DFT results

According to r²SCAN+rVV10 with HSE06 band edges, a BaBr2 (101)/CaCrO4 (110) stack has a valence offset (film less substrate) of 1.60 eV and a conduction offset (film less substrate) of 3.23 eV. At the r2SCAN level, ZrRuGe (Ima2) shows a density of 8.89 g/cm³, an energy above competing phases of -113 meV/atom, a cohesive energy of 6.14 eV/atom and a states at Fermi level of 0.34 per eV per atom. At the r²SCAN+rVV10 level, CsCuO (100) with an In2O3 (100) overlayer shows a work of separation of 1.14 J/m², a shortest distance across of 2.12 Å and an interface dipole of 2.22 eV. At the HSE06 + spin-orbit coupling level, the interface of AlAs with Al0.25Ga0.75As0.125P0.875 (substrate: Al0.75Ga0.25As(001)) shows an electron barrier from the first layer into the second of -0.0968 eV, a hole barrier from the first layer into the second of -0.204 eV, a calculated first layer's gap of 1.99 eV and a calculated second layer's gap of 1.69 eV. According to r²SCAN+rVV10, Ca4As2O (001) with a SnF3 (100) overlayer has a work of separation of 1.83 J/m², a shortest distance across of 2.19 Å and an interface dipole of 1.17 eV. At the r²SCAN+rVV10 with HSE06 band edges level, a SrSb2O6 (11-20)/YCrO3 (110) stack shows a valence offset (film less substrate) of -1.93 eV and a conduction offset (film less substrate) of -1.51 eV. At the r²SCAN+rVV10 level, the Mo (110)–1L-phosphorene interface (remark: the sheet didn't stay whole) shows a unrelaxed work of separation of 4.73 J/m², a spacing of 1.98 Å, a work function of the contact of 4.65 eV and a change of vacuum level on adding the sheet of -0.235 eV. According to HSE06 with r²SCAN's spin-orbit shift, the 2D heterostructure Bi2Te2Se/GaS has a calculated lower sheet's gap of 3.30 eV. According to r²SCAN+rVV10, InNbO4 (110) with a VRh3 (110) overlayer has a shortest distance across of 1.71 Å and an interface dipole of -0.226 eV. According to r²SCAN+rVV10 with HSE06 band edges, a RbAu (110)/SnO2 (100) stack has a valence offset (film less substrate) of 3.14 eV and a conduction offset (film less substrate) of 0.471 eV. At the derived from HSE06 and from an estimate of the branch point (r²SCAN) level, cubic zinc monoselenide shows a shifted height of the branch point above the conduction-band bottom of -0.87 eV. According to r²SCAN+rVV10, Ba2NF (10-14) with an InGaAs2 (100) [zincblende (110)] overlayer has a work of separation of 0.843 J/m², a shortest distance across of 2.17 Å and an interface dipole of 2.53 eV. According to r²SCAN+rVV10 with HSE06 band edges, the 2D heterostructure InOBr/MoTe2 (remark: this method failed a lab check: barrier for holes) has a hole barrier from the lower sheet into the upper of 2.84 eV. At the r²SCAN+rVV10 with HSE06 band edges level, a HfS2 (0001)/Cs2ZrCl6 (111) stack shows a valence offset (film less substrate) of 0.960 eV and a conduction offset (film less substrate) of -2.12 eV. According to HSE06 with r²SCAN's spin-orbit shift, the 2D heterostructure MoO3/PtSe2 (remark: unreliable, as it has next to no gap) has a calculated lower sheet's gap of 1.74 eV and a calculated upper sheet's gap of 3.04 eV. At the r2SCAN level, Nb5Al2C3 (R-3m, rhombohedral) shows a density of 6.63 g/cm³, an energy above competing phases of 1 meV/atom, a cohesive energy of 6.84 eV/atom and a states at Fermi level of 0.29 per eV per atom. At the r²SCAN+rVV10 level, Pnma SrSnO3(010) on Pa-3 RuS2(100) shows a work of separation of 1.41 J/m², a shortest distance across of 2.49 Å and an interface dipole of 0.138 eV. At the r²SCAN+rVV10 level, LaTaO4 (001) with a FePd (100) overlayer (remark: this method failed a lab check: work of separation) shows a work of separation of 1.25 J/m². According to r²SCAN+rVV10 with HSE06 band edges, Tl(0001) on La2SiO5(100) (X1 oxyorthosilicate structure) has an electron barrier of 2.53 eV. According to r²SCAN+rVV10 with HSE06 band edges, a rhombohedral Ga2O3 (01-12)/cubic HfO2 (110) stack has a valence offset (film less substrate) of -0.704 eV and a conduction offset (film less substrate) of -1.50 eV. Experiment gives the interface of Ga2O3 with HfO2 a valence band offset of 0.5 eV (HfO2's edge is the higher, Ga2O3 is beta phase). Experiment gives the interface of HfO2 with Ga2O3 (β) a conduction band offset of 1.3 eV (in size, (-201) face, electrical and XPS). At the r2SCAN level, Y4HfN5 (C2/m, monoclinic) shows a shear modulus of 142 GPa and a Young's modulus of 339 GPa. At the r²SCAN+rVV10 level, cubic CdS (110) with a TiSe2 (0001) overlayer (remark: this method failed a lab check: work of separation) shows a work of separation of 0.244 J/m². At the r²SCAN+rVV10 with HSE06 band edges level, a SiSe2 (010)/KMnF3 (100) stack shows a valence offset (film less substrate) of -1.09 eV and a conduction offset (film less substrate) of -3.51 eV. According to r²SCAN+rVV10, Fd-3m HfW2(111) on C2/m MnPS3(001) has a shortest distance across of 2.33 Å and an interface dipole of -1.63 eV. At the r²SCAN+rVV10 level, AgAlTe2 (101) with a trigonal La2O3 (01-11) overlayer, coincidence cell 2 shows a work of separation of 1.19 J/m², a shortest distance across of 1.74 Å and an interface dipole of -1.89 eV. At the r2SCAN level, Zr3Co (Cmcm) shows a largest atomic moment of 0.86 μB, a magnetisation of 0.00 T, a size of the spin polarisation at Fermi level of 0.00 % and a lead of parallel spins over the best other order of -14 meV per magnetic atom. According to r²SCAN+rVV10 with HSE06 band edges, ZrS3 on PtTeSe has an electron barrier from the lower sheet into the upper of -0.112 eV. According to r²SCAN+rVV10, TiS3 (001) with a hexagonal NbN (10-10) overlayer (remark: this method failed a lab check: work of separation) has a work of separation of 0.407 J/m². According to r²SCAN+rVV10, P4/mmm PdHg(111) on C2/m TiO(20-1) has a work of separation of 2.37 J/m², a shortest distance across of 2.28 Å and a contact potential of 1.73 eV. According to r²SCAN+rVV10 with HSE06 band edges, PtSe2 on GaS (remark: this method failed a lab check: barrier for holes) has a hole barrier from the lower sheet into the upper of -0.992 eV. At the r²SCAN+rVV10 level, SrS (100) with a Ta4N5 (001) overlayer (remark: this method failed a lab check: work of separation) shows a work of separation of 0.803 J/m². At the r²SCAN+rVV10 level, RbLaSe2 (10-11) with a Ti9Se2 (010) overlayer shows a shortest distance across of 2.51 Å and an interface dipole of 1.87 eV.